## cubic O3SrTi (space group Pm-3m, #221), uniaxial [001] strain of +1%
r2SCAN+D3(BJ) results
energy relative to the unstrained cell: 1.119 meV/atom
uniaxial stress, positive in tension: 2.987 GPa

## AlTaO4 (space group Pbcn), -0.5% biaxial strain in the (010) plane
PET-MAD-S 1.6 (machine-learned potential) results
energy relative to the unstrained cell: 0.732 meV/atom
mean in-plane stress, positive in tension: -2.318 GPa

## tin silicide SnSi3 (space group R3m, #160), uniaxial [0001] strain of +1.5%
DFT (PBEsol) results
energy relative to the unstrained cell: 2.292 meV/atom
uniaxial stress, positive in tension: 2.079 GPa

## AlGe2SbTe5 (space group P3m1, #156), -1% (0001) biaxial strain
DFT-LDA results
energy relative to the unstrained cell: 1.644 meV/atom
mean in-plane stress, positive in tension: -0.978 GPa

## Pb2S2SeSn (space group Imm2, #44), +3% (001) biaxial strain
DFT-LDA results
energy relative to the unstrained cell: 15.63 meV/atom
mean in-plane stress, positive in tension: 3.142 GPa

## Li2Ga (space group Cmcm), +1.5% biaxial strain in the (010) plane, other dimensions held
PET-OMat-S (machine-learned potential) results
energy relative to the unstrained cell: 1.609 meV/atom
mean in-plane stress, positive in tension: 1.068 GPa

## PbSb2Te4 (space group R-3m), +4.5% biaxial strain in the (0001) plane, other dimensions held
rev-vdW-DF2 results
energy relative to the unstrained cell: 34.32 meV/atom
mean in-plane stress, positive in tension: 3.321 GPa

## mercury zinc sulfide HgZnS2 (space group P3m1, #156), +4.5% shear, axes [1-100] and [11-20]
DFT (PBEsol) results
energy relative to the unstrained cell: 2.848 meV/atom
shear stress: 0.905 GPa

## CN4TaW4 (space group P-6m2, #187), +2% (0001) biaxial strain
PET-OMAD-S (machine-learned potential) results
energy relative to the unstrained cell: 14.44 meV/atom
mean in-plane stress, positive in tension: 11.11 GPa

## ZrSiO4 (space group I41/amd), -4.5% uniaxial strain along [110], other dimensions held
PET-MAD-S 1.6 (machine-learned potential) results
energy relative to the unstrained cell: 21.15 meV/atom
uniaxial stress, positive in tension: -14.34 GPa

## Pb4SSeTe2 (space group R3m, #160), +3% (0001) biaxial strain
DFT-LDA results
energy relative to the unstrained cell: 11.31 meV/atom
mean in-plane stress, positive in tension: 2.052 GPa

## trigonal Te, +2% biaxial strain in (0001), no Poisson relaxation
DFT (PBEsol) results
energy relative to the unstrained cell: 3.950 meV/atom
mean in-plane stress, positive in tension: 1.158 GPa

## titanium niobium vanadium nitride Ti2NbVN4 (space group C2/m, #12), +1.6% biaxial strain in (100), no Poisson relaxation
MACE-MPA-0 (machine-learned potential) results
energy relative to the unstrained cell: 7.887 meV/atom
mean in-plane stress, positive in tension: 7.853 GPa

## wurtzite GaN (space group P6_3mc, #186), +3% (0001) biaxial strain
DFT (PBEsol) results
energy relative to the unstrained cell: 25.57 meV/atom
mean in-plane stress, positive in tension: 11.45 GPa

## Cs2Pb2Cl3Br3 (space group P-4m2), -1% biaxial strain in the (001) plane
PET-MAD-S 1.6 (machine-learned potential) results
energy relative to the unstrained cell: 1.453 meV/atom
mean in-plane stress, positive in tension: -0.581 GPa

## aluminum selenide AlSe, 2D sheet, uniaxially strained by +1.5% along a shortest lattice vector, transverse dimensions unchanged
CHGNet 0.3.0+D3(BJ) (machine-learned potential) results
energy relative to the unstrained cell: 1.018 meV/atom
uniaxial stress, positive in tension: 0.525 N/m

## GeSi5 (space group P3m1, #156), +2.25% (0001) biaxial strain
GFN1-xTB (tight binding) results
energy relative to the unstrained cell: 11.59 meV/atom
mean in-plane stress, positive in tension: 3.536 GPa

## MoSeTe (space group P6_3mc, #186), +0.8% (0001) biaxial strain
DFT-LDA results
energy relative to the unstrained cell: 1.584 meV/atom
mean in-plane stress, positive in tension: 1.532 GPa

## cadmium phosphide CdP4 (space group P2_1/c, #14), uniaxial [001] strain of +0.75%
SevenNet-0 (machine-learned potential) results
energy relative to the unstrained cell: 0.111 meV/atom
uniaxial stress, positive in tension: 0.237 GPa

## O8Si3Sn (space group Immm, #71), -2% (001) biaxial strain
rigid-ion Morse (force field) results
energy relative to the unstrained cell: 16.24 meV/atom
mean in-plane stress, positive in tension: -14.58 GPa

## zirconium sulfide ZrS2 (space group Pca2_1, #29), uniaxial [100] strain of -0.75%
PET-OMAD-S (machine-learned potential) results
energy relative to the unstrained cell: 0.469 meV/atom
uniaxial stress, positive in tension: -1.017 GPa

## Ge4Si (space group Imma), -2.25% biaxial strain in the (010) plane, other dimensions held
GFN1-xTB (tight binding) results
energy relative to the unstrained cell: 13.69 meV/atom
mean in-plane stress, positive in tension: -4.277 GPa

## yttrium scandium tantalum oxide YScTa2O8 (space group P2, #3), +1.5% biaxial strain in (010), no Poisson relaxation
PET-OMat-S (machine-learned potential) results
energy relative to the unstrained cell: 6.861 meV/atom
mean in-plane stress, positive in tension: 5.685 GPa

## PdCu5 (space group C2/m), +1.6% biaxial strain in the (010) plane
PET-OMAD-S (machine-learned potential) results
energy relative to the unstrained cell: 4.574 meV/atom
mean in-plane stress, positive in tension: 3.802 GPa

## Al2Ga2PSb3 (space group P3m1, #156), -3% (0001) biaxial strain
TPSS results
remark: doubtful: it includes the strain energy of another functional's geometry
energy relative to the unstrained cell: 30.30 meV/atom

## zirconium titanium oxide ZrTiO4 (space group P2_1/m, #11), -1.5% (100) biaxial strain
SevenNet-l3i5 (machine-learned potential) results
energy relative to the unstrained cell: 4.660 meV/atom
mean in-plane stress, positive in tension: -4.501 GPa

## lanthanum gold silicide LaAu2Si2 (space group I4/mmm, #139), -0.5% (001) biaxial strain
PET-MAD-S 1.6 (machine-learned potential) results
energy relative to the unstrained cell: 0.511 meV/atom
mean in-plane stress, positive in tension: -0.849 GPa

## Mn-Sn compound Mn3Sn (space group I4/mmm, #139), +3.6% (001) biaxial strain
CHGNet 0.3.0 (machine-learned potential) results
remark: doubtful: it relaxed to a cell whose proportions differ from the given one's by over 8%
energy relative to the unstrained cell: 7.855 meV/atom
mean in-plane stress, positive in tension: 3.169 GPa

## hafnium titanium oxide HfTi3O8 (space group P-4m2, #115), +1% biaxial strain in (100), no Poisson relaxation
DFT (PBEsol) results
energy relative to the unstrained cell: 2.726 meV/atom
mean in-plane stress, positive in tension: 4.019 GPa

## platinum palladium silicide PtPd5Si3 (space group Amm2, #38), uniaxial [001] strain of +2.25%
SevenNet-0 (machine-learned potential) results
energy relative to the unstrained cell: 1.490 meV/atom
uniaxial stress, positive in tension: 1.452 GPa

## Fe-Co compound FeCo5 (space group Cm, #8), +1.8% shear, axes [001] and [010]
MACE-MPA-0 (machine-learned potential) results
energy relative to the unstrained cell: 0.681 meV/atom
shear stress: 1.097 GPa

## indium aluminum oxide InAlO3 (space group R32, #155), -4.5% (0001) biaxial strain
DFT (PBEsol) results
energy relative to the unstrained cell: 61.33 meV/atom
mean in-plane stress, positive in tension: -21.18 GPa